{"compound": "MoO2Br2* → MoO2Br* + Br* on Mo(110) precovered with 23.2 B/nm²", "system": "cell cross-section 1.12 nm^2", "method": "RPBE//rev-vdW-DF2", "remark": "it binds differently on the clean surface", "energy of the transition state less that on the clean surface, both relative to the gas [eV]": 3.82}
{"compound": "the reaction H2* → 2 H* on Si-terminated tetragonal MoSi2(112) precovered with 12.1 Si per nm²", "system": "1.24 nm² cell", "method": "RPBE//rev-vdW-DF2", "remark": "the surface itself rearranges; the layer rearranges into a lower form than its reference; it binds differently on the clean surface", "energy of the transition state less that on the clean surface, both relative to the gas [eV]": 0.03}
{"compound": "C2H2(ads) → 2 CH(ads) on Rh(111) with 23.8 preadsorbed B atoms per nm²", "system": "cell cross-section 1.01 nm^2", "method": "optB88-vdW//rev-vdW-DF2", "remark": "the same calculation in rev-vdW-DF2 missed its lab check on clean surfaces' barriers; the layer has a lower arrangement that the search missed; the surface itself rearranges; counts from the reactant's rearranged layer; the top may be too high, as its layer is in a higher form than the reactant's; the clean surface's value is doubtful", "energy of the transition state less that on the clean surface, both relative to the gas [eV]": -0.43}
{"compound": "the reaction N2O* → NO* + N* on Ru(0001) precovered with 1.9 (EtCp) per nm²", "system": "1.59 nm² cell", "method": "rev-vdW-DF2", "remark": "this method missed its lab check on clean surfaces' barriers; the clean surface's value is doubtful; the clean surface's cell may differ in width", "energy of the transition state less that on the clean surface, both relative to the gas [eV]": -0.26}
{"compound": "the reaction Ni(Cp)* → Ni(cyclo[CCHCHCHCH])* + H* on Al/Ni-terminated NiAl(110) precovered with 3.2 I per nm²", "system": "0.94 nm² cell", "method": "rev-vdW-DF2", "remark": "this method missed its lab check on clean surfaces' barriers; the barrier may be too high, as the path starts above the reactants' lowest state; it binds differently on the clean surface", "energy of the transition state less that on the clean surface, both relative to the gas [eV]": -0.06}
{"compound": "reaction HF* → F* + H* on Al-terminated θ-CuAl2(001) precovered with 10.9 F per nm²", "system": "cell cross-section 1.46 nm^2", "method": "r2SCAN+rVV10//rev-vdW-DF2", "remark": "the same calculation in rev-vdW-DF2 missed its lab check on clean surfaces' barriers; the layer has a lower arrangement that the search missed; the barrier may be too high, as the path starts above the reactants' lowest state; the surface itself rearranges; counts from the reactant's rearranged layer; the top may be too high, as its layer is in a higher form than the reactant's; the search may have missed a lower arrangement of the layer; may include a further rebuilding of the surface; the saddle is mainly another motion than the bond's breaking; the clean surface's value is doubtful", "energy of the transition state less that on the clean surface, both relative to the gas [eV]": 0.35}
{"compound": "the reaction Ir(EtCp)(chd)* → Ir(cyclo[C(CHCH3)CHCHCHCH])(chd)* + H* on Ir(211) precovered with 7.7 O per nm²", "system": "1.82 nm² cell, chd: 1,3-cyclohexadiene", "method": "RPBE//rev-vdW-DF2", "remark": "DFT didn't follow the whole path; it binds differently on the clean surface; the clean surface's value is doubtful", "energy of the transition state less that on the clean surface, both relative to the gas [eV]": 4.38}
{"compound": "splitting of surface-bound SiH2Cl2 into surface-bound SiH2Cl and Cl on the Ni/Si-terminated (111) face of NiSi already carrying 2.6 adsorbed silicon atoms per square nanometer", "system": "cell cross-section 1.16 nm^2", "method": "r2SCAN+rVV10//rev-vdW-DF2", "remark": "the same calculation in rev-vdW-DF2 missed its lab check on clean surfaces' barriers; the clean surface's value is doubtful", "energy of the transition state less that on the clean surface, both relative to the gas [eV]": 0.71}